DFT results

At the PBEsol ΔSCF on r2SCAN geometries level, a Ti atom (bonded to 3 N at 2.04 to 2.10 Å and 2 O at 2.12 to 2.19 Å; 3.8 Å from the defect's centre; in the electrode's outer plane that the polarization points towards) at Cl on O's site (1.6 Å into the orthorhombic Hf0.5Zr0.5O2 from the electrode's outer plane that the polarization points towards) in a stack of orthorhombic Hf0.5Zr0.5O2 sandwiched between two TiN(111) electrodes (remark: atoms' shifts narrowly missed their lab check; one small model of the interface; includes a wider rearrangement of the stack; atoms move off their sites; the stack's own moments are left out) shows a Ti 2p binding energy shift with respect to the same atom without the defect of -0.24 eV, a Ti 2p initial-state shift referenced to the same atom without the defect of -0.22 eV and a final-state component of the Ti 2p CLS vs. the same atom in the defect-free cell of -0.02 eV.
At the dielectric-dependent range-separated hybrid r2SCAN level, Co_Mo+V_Se defect complex in free-standing 2H-MoSe2 single layer (remark: such values missed their lab check) shows an ε(+/0) − E_v of 0.65 eV, an E_c − ε(+/0) of 1.79 eV, a Fermi-level position of the +1/0 charge-state transition, with the vacuum level as zero of -5.34 eV, an ε(0/−) − E_v of 1.55 eV, an E_c − ε(0/−) of 0.88 eV and a Fermi-level position of the 0/-1 charge-state transition, with the vacuum level as zero of -4.43 eV.